First-principles data

ωB97M-V without VV10//ωB97X-D3(BJ) gives gaseous PMe2(NEt2) (name: (diethylamino)dimethylphosphine) (remark: not checked against measurements) a mean static electronic polarisability of 16.7 Å³.
r2SCAN+rVV10 gives the reaction [C5H6O2]H* + Hf(OtBu)4 → [C5H6O2]Hf(OtBu)3* + tBuOH (Hf(OtBu)4 = tetrakis(tert-butoxo)hafnium) at a full inhibitor layer of acetylacetone (enol) (bound by Hacac → C5H7O2* + ½ H2; 2.5 per nm²), less one molecule per cell, on clean (0001) facet of Ru (1.57 nm² cell) (remark: not checked against measurements; the separated products may be too high) a reaction energy including product desorption, relative to the separated reactants of -1.13 eV.
r2SCAN-D4//ωB97X-D3(BJ) predicts that the gas-phase dissociative electron attachment e⁻ + ZrCl3(NHtBu) → ZrCl2(NHtBu)⁻ + Cl (remark: not checked against measurements) has a minimum energy thermochemically required for the reaction at 0 K of 4.38 eV.
r²SCAN predicts that an O–vacancy defect pair (O_P–V_Ga) in zinc-blende gallium monophosphide in F-43m (in its lowest form at each charge) (remark: not checked against measurements) has a lowest principal elastic dipole moment at charge -2 and E_F = E_v (positive sign: defect expands the lattice) of -15.8 eV, a middle of the three eigenvalues of the elastic dipole P, charge state q = -2, Fermi level pinned at the VBM, P > 0 for expansion of -15.8 eV and a P_1 in the -2 charge state for E_F = E_v (elastic dipole principal values ordered P_1 ≥ P_2 ≥ P_3, positive for dilatation of the crystal) of -8.6 eV.